Formula; Symmetry; Case; Theory; Remark; Result
Ir2FeW; No. 123; neutral missing W atom, 32-atom cell; r²SCAN; -; "electronic DOS in a window of about ±0.4 eV centered on the Fermi energy 0.667 states/eV per atom; spin polarization ratio near the Fermi energy -6.63 %; total spin moment per cell 17.34 μB; maximum local spin moment 2.780 μB"
Ag2Co3; No. 156; -; SOGGA; -; "electronic DOS in a window of about ±0.4 eV centered on the Fermi energy 0.939 states/eV per atom; spin polarization ratio near the Fermi energy -63.17 %; maximum local spin moment 1.842 μB"
AlGa3Cu4Sc2; No. 115; -; HSE06; -; electronic DOS in a window of about ±0.4 eV centered on the Fermi energy 0.415 states/eV per atom
infinite-layer CuCaO2; -; substitutional Nb impurity at the Cu site, 1 in 8; r²SCAN+SOC; -; electronic DOS in a window of about ±0.4 eV centered on the Fermi energy 0.191 states/eV per atom
Au5CuBi; P4/mmm; Ag substituting for Bi, 1 in 4; r²SCAN+SOC; -; electronic DOS in a window of about ±0.4 eV centered on the Fermi energy 0.327 states/eV per atom
L10 AuCu; P4/mmm; Cr substituting for Cu, 1 in 16; GGA-PBEsol; -; "electronic DOS in a window of about ±0.4 eV centered on the Fermi energy 0.332 states/eV per atom; spin polarization ratio near the Fermi energy 5.05 %; total spin moment per cell 3.732 μB; maximum local spin moment 3.415 μB"
Al5PdY; No. 123; substitutional In impurity at the Pd site, 1 in 4; r²SCAN; -; electronic DOS in a window of about ±0.4 eV centered on the Fermi energy 0.314 states/eV per atom
MnCuSrSe3; No. 63; -; GGA-PBEsol; -; "electronic DOS in a window of about ±0.4 eV centered on the Fermi energy 0.358 states/eV per atom; spin polarization ratio near the Fermi energy 76.38 %; polycrystalline shear modulus in the Voigt-Reuss-Hill approximation 23.90 GPa; Hill-averaged Young's modulus 63.09 GPa; maximum local spin moment 3.834 μB; ν_VRH 0.320"
Zn4Mg6Ba; No. 187; -; BEEF-vdW; doubtful; electronic DOS in a window of about ±0.4 eV centered on the Fermi energy 0.417 states/eV per atom
Fe11Si5; No. 221; substitutional Cd impurity at the Fe site (next to 8 Fe), 1 in 22; GGA-PBEsol; -; "electronic DOS in a window of about ±0.4 eV centered on the Fermi energy 0.778 states/eV per atom; spin polarization ratio near the Fermi energy 30.56 %; total spin moment per cell 18.76 μB; maximum local spin moment 2.533 μB"
Sr2MnPt3Si4; C222; Cu substituting for Pt (4-fold site), 1 in 9; GGA-PBEsol; -; "electronic DOS in a window of about ±0.4 eV centered on the Fermi energy 0.520 states/eV per atom; spin polarization ratio near the Fermi energy -6.60 %; total spin moment per cell 8.484 μB; maximum local spin moment 2.870 μB"
Pt2Ti2S3Se5; No. 6; substitutional Cl impurity at the S site (site 3 of 3), 16.7% Cl; r²SCAN+D3(BJ); -; electronic DOS in a window of about ±0.4 eV centered on the Fermi energy 0.361 states/eV per atom
HfZrTaSi6; P2; neutral Hf-on-Ta antisite, 36-atom cell; r²SCAN; -; electronic DOS in a window of about ±0.4 eV centered on the Fermi energy 0.284 states/eV per atom
V13Mo3; Amm2; -; HSE06; -; electronic DOS in a window of about ±0.4 eV centered on the Fermi energy 1.061 states/eV per atom
Cu5Au6Ni; No. 71; -; r²SCAN; -; electronic DOS in a window of about ±0.4 eV centered on the Fermi energy 0.380 states/eV per atom
Mo6Ti2CN3; No. 5; -; HSE06; -; electronic DOS in a window of about ±0.4 eV centered on the Fermi energy 0.353 states/eV per atom